Calculated properties

We ran r2SCAN+rVV10 on the reaction Y* + 3 F* + 3 HCl(g) → YCl3(g) + 3 HF(g) at the added Y atom (originally bonded to 6 F) on YF3(010) with a single YF3 unit added (1.66 nm^2 surface supercell) (remark: this method missed its lab check on which materials etch) and found that its overall ΔE per removed atom is 3.61 eV.
We ran rev-vdW-DF2//r2SCAN+rVV10 on the etch reaction SnF4(s) + 4 CF3COOH(g) → Sn(CF3COO)4(g) + 4 HF(g) of bulk SnF4 in I4/mmm (remark: only r2SCAN+rVV10 has a lab check's verdict) and found that its overall ΔE per removed atom is 1.29 eV.
We ran RPBE//r2SCAN+rVV10 on the reaction Zr* + 4 F* + 2 Htfac(g) → ZrF2(tfac)2(g) + 2 HF(g) (tfac = trifluoroacetylacetonate) at the added Zr atom (originally bonded to 6 F) on β-ZrF4(100) with one additional formula unit of ZrF4 (1.54 nm^2 surface supercell) (remark: r2SCAN+rVV10 missed its lab check on which materials etch) and found that its overall ΔE per removed atom is 0.23 eV.
When the etch reaction CuBr(s) + 2 pyridine(g) → CuBr(py)2(g) (py = pyridine) of bulk CuBr in F-43m is calculated with rev-vdW-DF2//r2SCAN+rVV10 (remark: only r2SCAN+rVV10 has a lab check's verdict), the overall ΔE per removed atom is -0.20 eV.
When the reaction Cu* + Cl* + 2 pyridine(g) → Cu vacancy + CuCl(py)2(g) (py = pyridine) at a top Cu atom (originally bonded to 3 Cl) on (110) surface of CuCl (1.60 nm^2 surface supercell) is calculated with ωB97M-V//r2SCAN+rVV10 (remark: not checked against measurements; the whole slab distorted, so it may not be the real surface), the overall ΔE per removed atom is 0.60 eV.
When the reaction In* + 3 F* + 2 H2O(g) → In vacancy + InF(OH)2(g) + 2 HF(g) at a top In atom (originally bonded to 3 O and 3 F) on F-terminated bixbyite In2O3(111) (3.4 F nm⁻²) (1.78 nm^2 surface supercell) is calculated with RPBE//r2SCAN+rVV10 (remark: r2SCAN+rVV10 missed its lab check on which materials etch), the overall ΔE per removed atom is 4.40 eV.
We ran r2SCAN+rVV10 on the reaction Zr* + 4 F* + 4 Ga(NMe2)3(g) → Zr vacancy + Zr(NMe2)4(g) + 4 GaF(NMe2)2(g) at a top Zr atom (originally bonded to 6 F; already out on the surface, 6.4 Å from its lattice site) on fluorinated monoclinic ZrO2(-111), with 18.0 F per nm² (in a rebuilt form of the surface, 1.33 nm² cell) (remark: this method missed its lab check on which materials etch; the surface has many rebuilt forms, and lower ones may exist; the surface is metastable, as it has a lower form) and found that its overall ΔE per removed atom is 4.50 eV.
We ran rev-vdW-DF2//r2SCAN+rVV10 on the reaction Co* + 2 Cl* + 2 NMe3(g) → CoCl2(NMe3)2(g) at the added Co atom (originally bonded to 4 Cl) on CoCl2(10-14) with a single CoCl2 unit added (1.49 nm^2 surface supercell) (remark: not checked against measurements) and found that its overall ΔE per removed atom is -1.13 eV.
When the reaction Co* + 2 CH3COOH(g) → Co vacancy holding 2 H + Co(CH3COO)2(g) at a top Co atom (originally bonded to 5 O) on bare CoO(100) (1.42 nm² cell) is calculated with rev-vdW-DF2//r2SCAN+rVV10 (remark: r2SCAN+rVV10 missed its lab check on which materials etch; a structure isn't fully relaxed; another spin state is close in energy; its electronic state is in doubt), the overall ΔE per removed atom is -0.13 eV.
When the etch reaction PdCl2(s) + CF3COOH(g) → PdCl(CF3COO)(g) + HCl(g) of crystalline PdCl2 in Pnnm is calculated with rev-vdW-DF2//r2SCAN+rVV10 (remark: only r2SCAN+rVV10 has a lab check's verdict), the overall ΔE per removed atom is 2.82 eV.
We ran ωB97M-V//r2SCAN+rVV10 on the reaction Fe* + 3 F* + 3 Al(CH3)3(g) → Fe vacancy + Fe(CH3)3(g) + 3 AlF(CH3)2(g) at a top Fe atom (originally bonded to 5 F) on FeF3(01-12) at its fivefold site (1.33 nm² cell) (remark: r2SCAN+rVV10 missed its lab check on which materials etch) and found that its overall ΔE per removed atom is 3.02 eV.
We ran HSE06-D3(BJ)//r2SCAN+rVV10 on the reaction Zn* + 2 F* + HBr(g) → ZnFBr(g) + HF(g) at the added Zn atom (originally bonded to 5 F) on ZnF2(110) with a single ZnF2 unit added (1.65 nm^2 surface supercell) (remark: r2SCAN+rVV10 missed its lab check on which materials etch) and found that its overall ΔE per removed atom is 1.23 eV.
We ran rev-vdW-DF2//r2SCAN+rVV10 on the reaction Ga* + 3 F* + 3 Si(CH3)3(OCH3)(g) → Ga vacancy + Ga(OCH3)3(g) + 3 SiF(CH3)3(g) at a top Ga atom (originally bonded to 6 F) on GaF3(01-12) (6-fold coordinated site) (2.01 nm^2 surface supercell) (remark: r2SCAN+rVV10 missed its lab check on which materials etch) and found that its overall ΔE per removed atom is 2.85 eV.
When the reaction Cr* + 3 F* + 3 HCl(g) → Cr vacancy + CrCl3(g) + 3 HF(g) at a top Cr atom (originally bonded to 5 F) on fivefold-coordinated site on CrF3(01-12) (1.27 nm^2 surface supercell) is calculated with RPBE//r2SCAN+rVV10 (remark: r2SCAN+rVV10 missed its lab check on which materials etch; includes a rearrangement of the surface), the overall ΔE per removed atom is 2.90 eV.
We ran ωB97M-V//r2SCAN+rVV10 on the etch reaction SrF2(s) + 2 HCOOH(g) → Sr(HCOO)2(g) + 2 HF(g) of crystalline SrF2 in Fm-3m (remark: only r2SCAN+rVV10 has a lab check's verdict) and found that its overall ΔE per removed atom is 3.76 eV.
We ran ωB97M-V//r2SCAN+rVV10 on the reaction Al* + 3 F* + 2 pyridine(g) → Al vacancy + AlF3(py)2(g) (py = pyridine) at a top Al atom (originally bonded to 5 F) on a-AlF3 (1.39 nm^2 surface supercell) (remark: not checked against measurements; one site of one small amorphous model) and found that its overall ΔE per removed atom is 1.42 eV.
We ran RPBE//r2SCAN+rVV10 on the reaction Pb* + 2 F* + SiI4(g) → Pb vacancy + PbFI(g) + SiFI3(g) at a top Pb atom (originally bonded to 7 F) on β-PbF2(111) (1.35 nm² cell) (remark: r2SCAN+rVV10 missed its lab check on which materials etch; may include a rearrangement of the surface; the vacancy's form may be peculiar to r2SCAN+rVV10) and found that its overall ΔE per removed atom is 1.84 eV.
When the reaction Sc* + 3 F* + 2 N2H4(g) → Sc vacancy + ScF3(N2H4)2(g) at a top Sc atom (originally bonded to 5 F) on fivefold-coordinated site on ScF3(100) (1.62 nm^2 surface supercell) is calculated with RPBE//r2SCAN+rVV10 (remark: not checked against measurements; includes a rearrangement of the surface; the vacancy's form may be peculiar to r2SCAN+rVV10), the overall ΔE per removed atom is 2.68 eV.
When the reaction Ni* + 2 Cl* + H(Me2amd)(g) → NiCl(Me2amd)(g) + HCl(g) (Me2amd = N,N'-dimethylacetamidinate) at the added Ni atom (originally bonded to 4 Cl) on NiCl2(10-14) with a single NiCl2 unit added (1.44 nm^2 surface supercell) is calculated with RPBE//r2SCAN+rVV10 (remark: r2SCAN+rVV10 missed its lab check on which materials etch; its electronic state is in doubt), the overall ΔE per removed atom is 0.45 eV.
We ran HSE06-D3(BJ)//r2SCAN+rVV10 on the reaction Al* + 3 F* + 2 H2O(g) → Al vacancy + AlF(OH)2(g) + 2 HF(g) at a top Al atom (originally bonded to 3 F and 3 O) on fluorinated α-Al2O3(0001), θ(F) = 10.2 nm⁻² (1.37 nm² supercell with the surface rebuilt) (remark: r2SCAN+rVV10 missed its lab check on which materials etch; the surface has many rebuilt forms, and lower ones may exist) and found that its overall ΔE per removed atom is 5.45 eV.
When the etch reaction LaF3(s) + 2 Hdmae(g) → LaF(dmae)2(g) + 2 HF(g) (dmae = 2-dimethylaminoethoxide) of crystalline LaF3 in P-3c1 is calculated with HSE06-D3(BJ)//r2SCAN+rVV10 (remark: only r2SCAN+rVV10 has a lab check's verdict), the overall ΔE per removed atom is 4.62 eV.
When the etch reaction CuCl2(s) + Hacnac(g) → CuCl(acnac)(g) + HCl(g) (acnac = 4-iminopent-2-en-2-olate) of crystalline CuCl2 in C2/m is calculated with rev-vdW-DF2//r2SCAN+rVV10 (remark: only r2SCAN+rVV10 has a lab check's verdict), the overall ΔE per removed atom is 1.22 eV.